Crystal; Symmetry; Case; Functional; Result
copper(II) sulfide; P6_3/mmc; -; DFT (r2SCAN); "mean density of states in a window of roughly ±0.2 eV centred on EF 0.729 states/eV per atom; ⟨vF⟩ 4.477 10⁵ m/s; relative energy E_rel (reference: C2/m structure) 76.54 meV/atom"
TiRu2MoN4; P-3m1; in the unit cell of CrRu2MoN4; TASK; mean density of states in a window of roughly ±0.2 eV centred on EF 0.708 states/eV per atom
Y4SeO2; R-3m; (11-20) in-plane biaxial strain of +1%; optB88-vdW; mean density of states in a window of roughly ±0.2 eV centred on EF 0.507 states/eV per atom
Ta5Au; C2/m; -; r2SCAN+SOC; mean density of states in a window of roughly ±0.2 eV centred on EF 0.749 states/eV per atom